- antipolar orthorhombic (Pbca) HfO₂ doped with 12.5 cat.% Y, charge-compensated by oxygen vacancies on 3.12% of the O sites, clamped to the polar phase's (111) plane at 0% biaxial strain, in its own lowest orientation, one quasi-random Hf28Y4O62 cell: r2SCAN+rVV10 (remark: not checked against measurements) shortest edge of the pseudocubic cell 5.043 Å, middle edge of the pseudocubic cell 5.115 Å, longest edge of the pseudocubic cell 5.223 Å
- antipolar orthorhombic (Pbca) HfO₂ doped with 6.25 cat.% Ca, charge-compensated by oxygen vacancies on 3.12% of the O sites, clamped to the polar phase's (111) plane at +2% biaxial strain, in its own lowest orientation, one quasi-random Hf30Ca2O62 cell: LDA (remark: not checked against measurements) shortest edge of the pseudocubic cell 5.003 Å, middle edge of the pseudocubic cell 5.075 Å, longest edge of the pseudocubic cell 5.231 Å
- monoclinic (P21/c) Hf0.5Zr0.5O2 with Zn on 3.12% of the cation sites and W on 3.12% of the cation sites, stress-free, one quasi-random Hf15Zr15ZnWO64 cell: HSE06 (remark: not checked against measurements) shortest edge of the pseudocubic cell 5.132 Å, middle edge of the pseudocubic cell 5.173 Å, longest edge of the pseudocubic cell 5.310 Å
- ZrO₂ (polar orthorhombic Pca2₁) doped with Lu on 6.25% of the cation sublattice and charge-balanced by vacancies on 1.56% of O sites, clamped to the polar phase's (111) plane at +2% biaxial strain, in its own lowest orientation, one quasi-random Zr30Lu2O63 cell: r²SCAN (remark: not checked against measurements) shortest edge of the pseudocubic cell 5.123 Å, middle edge of the pseudocubic cell 5.152 Å, longest edge of the pseudocubic cell 5.331 Å
- Hf₀.₇₅Zr₀.₂₅O₂ in the orthorhombic Pbcn structure with 6.25% Gd on the cation sublattice and 1.56% charge-compensating vacancies on the O sublattice, stress-free, one quasi-random Hf23Zr7Gd2O63 cell: PBEsol (remark: not checked against measurements) shortest edge of the pseudocubic cell 4.973 Å, middle edge of the pseudocubic cell 5.213 Å, longest edge of the pseudocubic cell 5.697 Å
- monoclinic (P21/c) ZrO2 with Sn on 6.25% of the cation sites, clamped to the polar phase's (111) plane at +2% biaxial strain, in its own lowest orientation, one quasi-random Zr30Sn2O64 cell: r²SCAN (remark: not checked against measurements) shortest edge of the pseudocubic cell 4.988 Å, middle edge of the pseudocubic cell 5.161 Å, longest edge of the pseudocubic cell 5.343 Å
- polar orthorhombic (Pca21) Hf₀.₅Zr₀.₅O₂, clamped to the polar phase's (011) plane at +2% biaxial strain, in its own lowest orientation, one quasi-random Hf16Zr16O64 cell: r²SCAN (remark: not checked against measurements) shortest edge of the pseudocubic cell 5.058 Å, middle edge of the pseudocubic cell 5.099 Å, longest edge of the pseudocubic cell 5.372 Å
- tetragonal (P42/nmc) Hf0.5Zr0.5O2 with Y on 3.12% of the cation sites and F on 1.56% of the anion sites, stress-free, one quasi-random Zr16Hf15YO63F cell: r2SCAN+rVV10 (remark: not checked against measurements) shortest edge of the pseudocubic cell 5.074 Å, middle edge of the pseudocubic cell 5.076 Å, longest edge of the pseudocubic cell 5.198 Å